First-principles data

1. a Si dangling bond (backed by two O and one Si) near the interface of SiO2 on Si(001) (model 2), 0.9 Å into the amorphous SiO2 from interface 1, total charge 0, reaction: Si• + HF → Si-F + H: HISS (remark: one path at one site in one model; the released atom ends up bonded, not free; an end point may not be fully relaxed; not checked against measurements) reaction energy from isolated reactants to isolated products -0.60 eV
2. two-Si-backed N dangling-bond trap near the Si₃N₄-on-Si(001) interface, 3.5 Å into the amorphous Si3N4 from interface 2, total charge 0, reaction: N• + H2 → N-H + H: LC-ωPBE (remark: one path at one site in one model; the released atom ends up bonded, not free; not checked against measurements) reaction energy from isolated reactants to isolated products -0.48 eV